Formula & Symmetry & System & Method & Remark & Result \\
\hline
TiGe2O6 & C2 & -2% biaxial strain in the (010) plane & rigid-ion Morse (force field) & - & energy relative to the unstrained cell 1.422 meV/atom; mean in-plane stress, positive in tension -0.677 GPa \\
orthorhombic ordered Ta₀.₅Nb₀.₅B & Amm2, no. 38 & +2% [100] uniaxial strain & r2SCAN+rVV10 & - & density of states within about 0.2 eV of the Fermi level 0.204 states/eV per atom \\
trigonal lithium strontium orthosilicate & P3₁21, no. 152 & - & HSE06@PBE & - & calculated band gap 6.48 eV \\
rhombohedral NbGaCS & R3m, no. 160 & - & r²SCAN & - & volume 13.8 Å³ per atom \\
hexagonal NbCrS₄ & P-6m2, no. 187 & (0001) in-plane biaxial strain of +2.4% & optB88-vdW & doubtful & density of states within about 0.2 eV of the Fermi level 0.647 states/eV per atom \\
trigonal AlYScN₃ & P3m1, no. 156 & - & PBEsol & without LO-TO splitting & top optical phonon 659 cm⁻¹ \\
triclinic Ge₂BiSbTe₅ & P1, no. 1 & P1 ordered phase, 56% dissimilar pairs & PBE & doubtful: it includes the strain energy of another functional's geometry & energy of formation -0.08 eV per atom \\
rhombohedral ordered InP₀.₈As₀.₂ & R3m, no. 160 & - & r²SCAN & - & calculated band gap 0.71 eV \\